Calculated properties

When orthorhombic Mo2VReTe8 (Imm2) ((010)-plane biaxial strain: -2%) is calculated with r2SCAN+rVV10 (remark: doubtful), the average electron effective mass is 0.74 m_e.
When triclinic ICl3 (iodine(III) chloride) (P-1) (external pressure of 1 GPa) is calculated with HSE06+D3 (remark: doubtful), the average electron effective mass is 0.58 m_e.